First-principles data

Within transition-state theory with Eckart tunneling on ωB97M-V//ωB97X-D3(BJ), the ligand-exchange pathway from TiI4 + TiCl4 to TiClI3 + TiCl3I in the gas phase (remark: not checked against measurements) is found to have a log10 of the rate constant in cm³ molecule⁻¹ s⁻¹ (100 °C, high-pressure limit) of -17.6, a log10 of the rate constant in cm³ molecule⁻¹ s⁻¹ (200 °C, high-pressure limit) of -17.0, a log10 of the rate constant in cm³ molecule⁻¹ s⁻¹ (300 °C, high-pressure limit) of -16.7 and a log10 of the rate constant in cm³ molecule⁻¹ s⁻¹ (400 °C, high-pressure limit) of -16.4.

Within transition-state theory with Eckart tunneling on PBE0-D3(BJ)//ωB97X-D3(BJ), the homogeneous gas reaction in which RhCl(PF3) oxidatively adds H2O to afford RhH(OH)Cl(PF3) (remark: the same calculation in ωB97M-V missed its lab check on rates; needs a change of spin, so may be far slower; may be far slower at low pressure) is found to have a log10 of the rate constant in cm³ molecule⁻¹ s⁻¹ (100 °C, singlet path, high-pressure limit) of -17.3, a log10 of the rate constant in cm³ molecule⁻¹ s⁻¹ (200 °C, singlet path, high-pressure limit) of -16.6, a log10 of the rate constant in cm³ molecule⁻¹ s⁻¹ (300 °C, singlet path, high-pressure limit) of -16.0 and a log10 of the rate constant in cm³ molecule⁻¹ s⁻¹ (400 °C, singlet path, high-pressure limit) of -15.6.

the gas-phase oxygen transfer MoCp2 + N2O → MoOCp2 + N2 was studied in transition-state theory with Eckart tunneling on PW6B95-D3(BJ)//ωB97X-D3(BJ) (remark: the same calculation in ωB97M-V missed its lab check on rates; spin-contaminated; needs a change of spin, so may be far slower; overstated, as the saddle lies below the reactants), where its log10 of the rate constant in cm³ molecule⁻¹ s⁻¹ (100 °C, singlet path, high-pressure limit) equals -9.6, its log10 of the rate constant in cm³ molecule⁻¹ s⁻¹ (200 °C, singlet path, high-pressure limit) equals -10.2, its log10 of the rate constant in cm³ molecule⁻¹ s⁻¹ (300 °C, singlet path, high-pressure limit) equals -10.9 and its log10 of the rate constant in cm³ molecule⁻¹ s⁻¹ (400 °C, singlet path, high-pressure limit) equals -11.3.

Within transition-state theory with Eckart tunneling on r2SCAN-D4//ωB97X-D3(BJ), the gas-phase insertion SiH(CH3)3 + SiH2 → CH3SiH2SiH(CH3)CH3 (remark: the same calculation in ωB97M-V missed its lab check on rates; may be far slower at low pressure) is found to have a log10 of the rate constant in cm³ molecule⁻¹ s⁻¹ (100 °C, high-pressure limit) of -16.3, a log10 of the rate constant in cm³ molecule⁻¹ s⁻¹ (200 °C, high-pressure limit) of -15.8, a log10 of the rate constant in cm³ molecule⁻¹ s⁻¹ (300 °C, high-pressure limit) of -15.4 and a log10 of the rate constant in cm³ molecule⁻¹ s⁻¹ (400 °C, high-pressure limit) of -15.1.

the gas-phase insertion WF6 + SiCl2 → W(SiCl2F)F5 was studied in transition-state theory with Eckart tunneling on r2SCAN-D4//ωB97X-D3(BJ) (remark: the same calculation in ωB97M-V missed its lab check on rates; may be far slower at low pressure), where its log10 of the rate constant in cm³ molecule⁻¹ s⁻¹ (100 °C, high-pressure limit) equals -19.3, its log10 of the rate constant in cm³ molecule⁻¹ s⁻¹ (200 °C, high-pressure limit) equals -18.3, its log10 of the rate constant in cm³ molecule⁻¹ s⁻¹ (300 °C, high-pressure limit) equals -17.5 and its log10 of the rate constant in cm³ molecule⁻¹ s⁻¹ (400 °C, high-pressure limit) equals -17.0.

the gas-phase silylation Ru(EtCp)(dmpd) + SiH4 → Ru(EtCp)(SiH3) + Hdmpd (Hdmpd: 2,4-dimethyl-1,3-pentadiene, dmpd: 2,4-dimethylpentadienyl) was studied in transition-state theory with Eckart tunneling on r2SCAN-D4//ωB97X-D3(BJ) (remark: not checked against measurements; in ωB97M-V at 300 °C it's limited by the products' separation, so only an upper bound), where its log10 of the rate constant in cm³ molecule⁻¹ s⁻¹ (100 °C, high-pressure limit) equals -34.9, its log10 of the rate constant in cm³ molecule⁻¹ s⁻¹ (200 °C, high-pressure limit) equals -28.5, its log10 of the rate constant in cm³ molecule⁻¹ s⁻¹ (300 °C, high-pressure limit) equals -24.4 and its log10 of the rate constant in cm³ molecule⁻¹ s⁻¹ (400 °C, high-pressure limit) equals -21.5.

Within transition-state theory with Eckart tunneling on CCSD(T)//ωB97X-D3(BJ), the vapor-phase reaction between the acetylacetonato complex Rh(acac) and H2O yielding RhH(acac)(OH) (acac: acetylacetonate) (remark: the same calculation in ωB97M-V missed its lab check on rates; a ground state's spin is unsure; needs a change of spin, so may be far slower; may be far slower at low pressure; its basis overbinds saddles with such heavy atoms, so the barrier is probably too low) is found to have a log10 of the rate constant in cm³ molecule⁻¹ s⁻¹ (100 °C, singlet path, high-pressure limit) of -11.2, a log10 of the rate constant in cm³ molecule⁻¹ s⁻¹ (200 °C, singlet path, high-pressure limit) of -11.8, a log10 of the rate constant in cm³ molecule⁻¹ s⁻¹ (300 °C, singlet path, high-pressure limit) of -12.2 and a log10 of the rate constant in cm³ molecule⁻¹ s⁻¹ (400 °C, singlet path, high-pressure limit) of -12.4.

the homogeneous gas reaction Al(CH3)2Cl + H → Al(CH3)2 + HCl (abstraction by H) was studied in transition-state theory with Eckart tunneling on r2SCAN-D4//ωB97X-D3(BJ), where its log10 of the rate constant in cm³ molecule⁻¹ s⁻¹ (100 °C, high-pressure limit) equals -19.0, its log10 of the rate constant in cm³ molecule⁻¹ s⁻¹ (200 °C, high-pressure limit) equals -17.0, its log10 of the rate constant in cm³ molecule⁻¹ s⁻¹ (300 °C, high-pressure limit) equals -15.9 and its log10 of the rate constant in cm³ molecule⁻¹ s⁻¹ (400 °C, high-pressure limit) equals -15.1.

Within transition-state theory with Eckart tunneling on ωB97M-V//ωB97X-D3(BJ), the gas-phase ligand exchange Rh(hfac)(CO)2 + Al(CH3)3 → Rh(CH3)(CO)2 + Al(hfac)(CH3)2 (hfac: hexafluoroacetylacetonate) (remark: not checked against measurements; one step's saddle wasn't found in DFT; overstated, as the saddle lies below the reactants) is found to have a log10 of the rate constant in cm³ molecule⁻¹ s⁻¹ (100 °C, high-pressure limit) of -13.8, a log10 of the rate constant in cm³ molecule⁻¹ s⁻¹ (200 °C, high-pressure limit) of -14.1, a log10 of the rate constant in cm³ molecule⁻¹ s⁻¹ (300 °C, high-pressure limit) of -14.3 and a log10 of the rate constant in cm³ molecule⁻¹ s⁻¹ (400 °C, high-pressure limit) of -14.4.

Within transition-state theory with Eckart tunneling on r2SCAN-D4//ωB97X-D3(BJ), the vapor-phase reaction between the acetylacetonato complex Ir(acac) and NH3 yielding IrH(acac)(NH2) (acac: acetylacetonate) (remark: the same calculation in ωB97M-V missed its lab check on rates; in ωB97M-V at 300 °C it's limited by collisions, so only an upper bound; overstated, as the saddle lies below the reactants; may be far slower at low pressure) is found to have a log10 of the rate constant in cm³ molecule⁻¹ s⁻¹ (100 °C, high-pressure limit) of -9.3, a log10 of the rate constant in cm³ molecule⁻¹ s⁻¹ (200 °C, high-pressure limit) of -9.2, a log10 of the rate constant in cm³ molecule⁻¹ s⁻¹ (300 °C, high-pressure limit) of -9.2 and a log10 of the rate constant in cm³ molecule⁻¹ s⁻¹ (400 °C, high-pressure limit) of -9.1.

Within transition-state theory with Eckart tunneling on PW6B95-D3(BJ)//ωB97X-D3(BJ), the gas-phase reaction Ru(tmm)(CO)2 + Si(OOH)(OSiH3)3 → RuH(OOSi(OSiH3)3)(tmm)(CO)2 (second reactant: a molecular model of a hydroperoxide; surface modeled: silica; tmm: trimethylenemethane) (remark: not checked against measurements; the pair has a much lower bound form, so the molecule may stay on the site instead) is found to have a log10 of the rate constant in cm³ molecule⁻¹ s⁻¹ (100 °C, high-pressure limit) of -25.0, a log10 of the rate constant in cm³ molecule⁻¹ s⁻¹ (200 °C, high-pressure limit) of -23.4, a log10 of the rate constant in cm³ molecule⁻¹ s⁻¹ (300 °C, high-pressure limit) of -22.3 and a log10 of the rate constant in cm³ molecule⁻¹ s⁻¹ (400 °C, high-pressure limit) of -21.5.

Within transition-state theory with Eckart tunneling on ωB97M-V//ωB97X-D3(BJ), the gas-phase reaction Mo(MeCp)(CO)(NO) + Si(OH)(NH2)3 → MoH(OSi(NH2)3)(MeCp)(CO)(NO) (second reactant: a molecular model of a silanol on nitride; surface modeled: silicon nitride) (remark: not checked against measurements; overstated, as the saddle lies below the reactants) is found to have a log10 of the rate constant in cm³ molecule⁻¹ s⁻¹ (100 °C, high-pressure limit) of -14.3, a log10 of the rate constant in cm³ molecule⁻¹ s⁻¹ (200 °C, high-pressure limit) of -14.8, a log10 of the rate constant in cm³ molecule⁻¹ s⁻¹ (300 °C, high-pressure limit) of -15.1 and a log10 of the rate constant in cm³ molecule⁻¹ s⁻¹ (400 °C, high-pressure limit) of -15.2.

Within transition-state theory with Eckart tunneling on CCSD(T)//ωB97X-D3(BJ), gas-phase silyl group transfer between HfF4 and SiH2Cl2 producing Hf(SiHCl2)F3 and HF (remark: not checked against measurements; its basis overbinds saddles with such heavy atoms, so the barrier is probably too low) is found to have a log10 of the rate constant in cm³ molecule⁻¹ s⁻¹ (100 °C, high-pressure limit) of -42.6, a log10 of the rate constant in cm³ molecule⁻¹ s⁻¹ (200 °C, high-pressure limit) of -36.6, a log10 of the rate constant in cm³ molecule⁻¹ s⁻¹ (300 °C, high-pressure limit) of -32.6 and a log10 of the rate constant in cm³ molecule⁻¹ s⁻¹ (400 °C, high-pressure limit) of -29.8.

the gas-phase oxidative addition Ru(cod)(CO)2 + NH3 → RuH(NH2)(cod)(CO)2 (cod: 1,5-cyclooctadiene) was studied in transition-state theory with Eckart tunneling on r2SCAN-D4//ωB97X-D3(BJ) (remark: the same calculation in ωB97M-V missed its lab check on rates; may be far slower at low pressure), where its log10 of the rate constant in cm³ molecule⁻¹ s⁻¹ (100 °C, high-pressure limit) equals -25.3, its log10 of the rate constant in cm³ molecule⁻¹ s⁻¹ (200 °C, high-pressure limit) equals -23.0, its log10 of the rate constant in cm³ molecule⁻¹ s⁻¹ (300 °C, high-pressure limit) equals -21.5 and its log10 of the rate constant in cm³ molecule⁻¹ s⁻¹ (400 °C, high-pressure limit) equals -20.3.

the gas-phase silylation SiH2I2 + Si2H6 → SiH3SiHI2 + SiH4 was studied in transition-state theory with Eckart tunneling on PW6B95-D3(BJ)//ωB97X-D3(BJ) (remark: not checked against measurements), where its log10 of the rate constant in cm³ molecule⁻¹ s⁻¹ (100 °C, high-pressure limit) equals -45.8, its log10 of the rate constant in cm³ molecule⁻¹ s⁻¹ (200 °C, high-pressure limit) equals -39.3, its log10 of the rate constant in cm³ molecule⁻¹ s⁻¹ (300 °C, high-pressure limit) equals -35.0 and its log10 of the rate constant in cm³ molecule⁻¹ s⁻¹ (400 °C, high-pressure limit) equals -31.9.

gas-phase silyl group transfer between TiBr4 and SiH2Cl2 producing Ti(SiHCl2)Br3 and HBr was studied in transition-state theory with Eckart tunneling on PW6B95-D3(BJ)//ωB97X-D3(BJ) (remark: not checked against measurements), where its log10 of the rate constant in cm³ molecule⁻¹ s⁻¹ (100 °C, high-pressure limit) equals -39.5, its log10 of the rate constant in cm³ molecule⁻¹ s⁻¹ (200 °C, high-pressure limit) equals -34.1, its log10 of the rate constant in cm³ molecule⁻¹ s⁻¹ (300 °C, high-pressure limit) equals -30.5 and its log10 of the rate constant in cm³ molecule⁻¹ s⁻¹ (400 °C, high-pressure limit) equals -28.0.

Within transition-state theory with Eckart tunneling on ωB97M-V//ωB97X-D3(BJ) (ωB97X-V for some structures), the gas-phase reaction between WOF4 and H2O yielding the addition product W(OH)2F4 (remark: not checked against measurements; may be far slower at low pressure) is found to have a log10 of the rate constant in cm³ molecule⁻¹ s⁻¹ (100 °C, high-pressure limit) of -22.5, a log10 of the rate constant in cm³ molecule⁻¹ s⁻¹ (200 °C, high-pressure limit) of -20.6, a log10 of the rate constant in cm³ molecule⁻¹ s⁻¹ (300 °C, high-pressure limit) of -19.3 and a log10 of the rate constant in cm³ molecule⁻¹ s⁻¹ (400 °C, high-pressure limit) of -18.4.

the gas-phase reaction Hf(MeCp)2(CH3)2 + cyclo[OSiH2OSiH2] → Hf(OSiH2OSiH2CH3)(MeCp)2(CH3) (second reactant: a molecular model of a siloxane ring of two Si; surface modeled: silica) was studied in transition-state theory with Eckart tunneling on ωB97M-V//ωB97X-D3(BJ) (remark: not checked against measurements; overstated, as the saddle lies below the reactants), where its log10 of the rate constant in cm³ molecule⁻¹ s⁻¹ (100 °C, high-pressure limit) equals -17.1, its log10 of the rate constant in cm³ molecule⁻¹ s⁻¹ (200 °C, high-pressure limit) equals -17.0, its log10 of the rate constant in cm³ molecule⁻¹ s⁻¹ (300 °C, high-pressure limit) equals -16.9 and its log10 of the rate constant in cm³ molecule⁻¹ s⁻¹ (400 °C, high-pressure limit) equals -16.8.

the gas-phase abstraction Ir(EtCp)(chd) + OH → Ir(cyclo[C(CHCH3)CHCHCHCH])(chd) + H2O (chd: 1,3-cyclohexadiene) was studied in transition-state theory with Eckart tunneling on ωB97M-V//ωB97X-D3(BJ) (remark: not checked against measurements; overstated, as the saddle lies below the reactants), where its log10 of the rate constant in cm³ molecule⁻¹ s⁻¹ (100 °C, high-pressure limit) equals -11.9, its log10 of the rate constant in cm³ molecule⁻¹ s⁻¹ (200 °C, high-pressure limit) equals -12.2, its log10 of the rate constant in cm³ molecule⁻¹ s⁻¹ (300 °C, high-pressure limit) equals -12.3 and its log10 of the rate constant in cm³ molecule⁻¹ s⁻¹ (400 °C, high-pressure limit) equals -12.4.

gas-phase silyl group transfer between SiH3Cl and SiH4 producing Si2H6 and HCl was studied in transition-state theory with Eckart tunneling on CCSD(T)//ωB97X-D3(BJ) (remark: not checked against measurements), where its log10 of the rate constant in cm³ molecule⁻¹ s⁻¹ (100 °C, high-pressure limit) equals -47.7, its log10 of the rate constant in cm³ molecule⁻¹ s⁻¹ (200 °C, high-pressure limit) equals -40.2, its log10 of the rate constant in cm³ molecule⁻¹ s⁻¹ (300 °C, high-pressure limit) equals -35.2 and its log10 of the rate constant in cm³ molecule⁻¹ s⁻¹ (400 °C, high-pressure limit) equals -31.7.

the reaction of Rh(CH2CHCH2)3 with HCl to form Rh(CH2CHCH2)2Cl and CH3CHCH2 in the gas phase was studied in transition-state theory with Eckart tunneling on ωB97M-V//ωB97X-D3(BJ) (remark: this method missed its lab check on rates), where its log10 of the rate constant in cm³ molecule⁻¹ s⁻¹ (100 °C, high-pressure limit) equals -19.7, its log10 of the rate constant in cm³ molecule⁻¹ s⁻¹ (200 °C, high-pressure limit) equals -18.4, its log10 of the rate constant in cm³ molecule⁻¹ s⁻¹ (300 °C, high-pressure limit) equals -17.6 and its log10 of the rate constant in cm³ molecule⁻¹ s⁻¹ (400 °C, high-pressure limit) equals -17.0.

the reaction of HfCl4 with N2H4 to form Hf(NH2NH)Cl3 and HCl in the gas phase was studied in transition-state theory with Eckart tunneling on ωB97M-V//ωB97X-D3(BJ) (remark: this method missed its lab check on rates), where its log10 of the rate constant in cm³ molecule⁻¹ s⁻¹ (100 °C, high-pressure limit) equals -15.9, its log10 of the rate constant in cm³ molecule⁻¹ s⁻¹ (200 °C, high-pressure limit) equals -15.4, its log10 of the rate constant in cm³ molecule⁻¹ s⁻¹ (300 °C, high-pressure limit) equals -15.1 and its log10 of the rate constant in cm³ molecule⁻¹ s⁻¹ (400 °C, high-pressure limit) equals -14.8.

the reaction of TiCl4 with HI to form TiCl3I and HCl in the gas phase was studied in transition-state theory with Eckart tunneling on PBE0-D3(BJ)//ωB97X-D3(BJ) (remark: the same calculation in ωB97M-V missed its lab check on rates), where its log10 of the rate constant in cm³ molecule⁻¹ s⁻¹ (100 °C, high-pressure limit) equals -19.8, its log10 of the rate constant in cm³ molecule⁻¹ s⁻¹ (200 °C, high-pressure limit) equals -18.2, its log10 of the rate constant in cm³ molecule⁻¹ s⁻¹ (300 °C, high-pressure limit) equals -17.1 and its log10 of the rate constant in cm³ molecule⁻¹ s⁻¹ (400 °C, high-pressure limit) equals -16.3.

Within transition-state theory with Eckart tunneling on PBE0-D3(BJ)//ωB97X-D3(BJ), the ligand-exchange pathway from MoF6 + Si2H6 to MoHF5 + SiH3SiH2F in the gas phase (remark: not checked against measurements) is found to have a log10 of the rate constant in cm³ molecule⁻¹ s⁻¹ (100 °C, high-pressure limit) of -26.6, a log10 of the rate constant in cm³ molecule⁻¹ s⁻¹ (200 °C, high-pressure limit) of -23.9, a log10 of the rate constant in cm³ molecule⁻¹ s⁻¹ (300 °C, high-pressure limit) of -22.1 and a log10 of the rate constant in cm³ molecule⁻¹ s⁻¹ (400 °C, high-pressure limit) of -20.9.

Within transition-state theory with Eckart tunneling on PW6B95-D3(BJ)//ωB97X-D3(BJ), the gas-phase reaction Hf(CH3O)(MeCp)2(CH3) + C6H5OH → Hf(OC6H5)(CH3O)(MeCp)(CH3) + MeCpH (second reactant: a molecular model of a phenolic hydroxyl; surface modeled: an oxidised carbon mask, or a resist; MeCpH: 1-methylcyclopentadiene) (remark: not checked against measurements; part of the path wasn't followed, so the barrier may be higher) is found to have a log10 of the rate constant in cm³ molecule⁻¹ s⁻¹ (100 °C, high-pressure limit) of -24.4, a log10 of the rate constant in cm³ molecule⁻¹ s⁻¹ (200 °C, high-pressure limit) of -22.8, a log10 of the rate constant in cm³ molecule⁻¹ s⁻¹ (300 °C, high-pressure limit) of -21.7 and a log10 of the rate constant in cm³ molecule⁻¹ s⁻¹ (400 °C, high-pressure limit) of -20.9.

Within transition-state theory with Eckart tunneling on PBE0-D3(BJ)//ωB97X-D3(BJ), gas-phase silyl group transfer between Al(C2H5)3 and SiH4 producing Al(C2H5)2(SiH3) and C2H6 (remark: not checked against measurements) is found to have a log10 of the rate constant in cm³ molecule⁻¹ s⁻¹ (100 °C, high-pressure limit) of -25.6, a log10 of the rate constant in cm³ molecule⁻¹ s⁻¹ (200 °C, high-pressure limit) of -23.0, a log10 of the rate constant in cm³ molecule⁻¹ s⁻¹ (300 °C, high-pressure limit) of -21.2 and a log10 of the rate constant in cm³ molecule⁻¹ s⁻¹ (400 °C, high-pressure limit) of -19.9.

Within transition-state theory with Eckart tunneling on PBE0-D3(BJ)//ωB97X-D3(BJ), gas-phase silyl group transfer between RhH(CO)4 and SiH4 producing Rh(SiH3)(CO)4 and H2 (remark: not checked against measurements) is found to have a log10 of the rate constant in cm³ molecule⁻¹ s⁻¹ (100 °C, high-pressure limit) of -40.7, a log10 of the rate constant in cm³ molecule⁻¹ s⁻¹ (200 °C, high-pressure limit) of -34.9, a log10 of the rate constant in cm³ molecule⁻¹ s⁻¹ (300 °C, high-pressure limit) of -31.1 and a log10 of the rate constant in cm³ molecule⁻¹ s⁻¹ (400 °C, high-pressure limit) of -28.4.

the gas-phase oxygen atom transfer reaction MoOF4 + CO → MoF4 + CO2 was studied in transition-state theory with Eckart tunneling on r2SCAN-D4//ωB97X-D3(BJ) (remark: the same calculation in ωB97M-V missed its lab check on rates; spin-contaminated; part of the path wasn't followed, so the barrier may be higher; needs a change of spin, so may be far slower), where its log10 of the rate constant in cm³ molecule⁻¹ s⁻¹ (100 °C, singlet path, high-pressure limit) equals -34.4, its log10 of the rate constant in cm³ molecule⁻¹ s⁻¹ (200 °C, singlet path, high-pressure limit) equals -29.8, its log10 of the rate constant in cm³ molecule⁻¹ s⁻¹ (300 °C, singlet path, high-pressure limit) equals -26.8 and its log10 of the rate constant in cm³ molecule⁻¹ s⁻¹ (400 °C, singlet path, high-pressure limit) equals -24.6.

the gas-phase ligand exchange Cu(Me-amd) + AlH3 → CuH + AlH2(Me-amd) (Me-amd: N,N'-dimethylacetamidinate) was studied in transition-state theory with Eckart tunneling on CCSD(T)//ωB97X-D3(BJ) (remark: not checked against measurements; in ωB97M-V at 300 °C it's limited by collisions, so only an upper bound; overstated, as the saddle lies below the reactants; the pair may be trapped as a complex; its basis overbinds saddles with such heavy atoms, so the barrier is probably too low), where its log10 of the rate constant in cm³ molecule⁻¹ s⁻¹ (100 °C, high-pressure limit) equals -9.4, its log10 of the rate constant in cm³ molecule⁻¹ s⁻¹ (200 °C, high-pressure limit) equals -9.3, its log10 of the rate constant in cm³ molecule⁻¹ s⁻¹ (300 °C, high-pressure limit) equals -9.3 and its log10 of the rate constant in cm³ molecule⁻¹ s⁻¹ (400 °C, high-pressure limit) equals -9.2.

the homogeneous gas reaction in which RhCl(PF3)2 oxidatively adds HCl to afford RhHCl2(PF3)2 was studied in transition-state theory with Eckart tunneling on r2SCAN-D4//ωB97X-D3(BJ) (remark: the same calculation in ωB97M-V missed its lab check on rates; overstated, as the saddle lies below the reactants; may be far slower at low pressure), where its log10 of the rate constant in cm³ molecule⁻¹ s⁻¹ (100 °C, high-pressure limit) equals -9.5, its log10 of the rate constant in cm³ molecule⁻¹ s⁻¹ (200 °C, high-pressure limit) equals -9.7, its log10 of the rate constant in cm³ molecule⁻¹ s⁻¹ (300 °C, high-pressure limit) equals -10.1 and its log10 of the rate constant in cm³ molecule⁻¹ s⁻¹ (400 °C, high-pressure limit) equals -10.5.

the homogeneous gas reaction in which Ru(CO)3 oxidatively adds N2H4 to afford Ru(NH2)2(CO)3 was studied in transition-state theory with Eckart tunneling on PW6B95-D3(BJ)//ωB97X-D3(BJ) (remark: the same calculation in ωB97M-V missed its lab check on rates; spin-contaminated; a lower saddle may exist; may be far slower at low pressure), where its log10 of the rate constant in cm³ molecule⁻¹ s⁻¹ (100 °C, high-pressure limit) equals -14.6, its log10 of the rate constant in cm³ molecule⁻¹ s⁻¹ (200 °C, high-pressure limit) equals -14.7, its log10 of the rate constant in cm³ molecule⁻¹ s⁻¹ (300 °C, high-pressure limit) equals -14.6 and its log10 of the rate constant in cm³ molecule⁻¹ s⁻¹ (400 °C, high-pressure limit) equals -14.6.

the reaction of Ir(CH2CHCH2)(CO)3 with HCl to form IrCl(CO)3 and CH3CHCH2 in the gas phase was studied in transition-state theory with Eckart tunneling on ωB97M-V//ωB97X-D3(BJ) (remark: this method missed its lab check on rates; part of the path wasn't followed, so the barrier may be higher), where its log10 of the rate constant in cm³ molecule⁻¹ s⁻¹ (100 °C, high-pressure limit) equals -20.4, its log10 of the rate constant in cm³ molecule⁻¹ s⁻¹ (200 °C, high-pressure limit) equals -18.9, its log10 of the rate constant in cm³ molecule⁻¹ s⁻¹ (300 °C, high-pressure limit) equals -17.9 and its log10 of the rate constant in cm³ molecule⁻¹ s⁻¹ (400 °C, high-pressure limit) equals -17.2.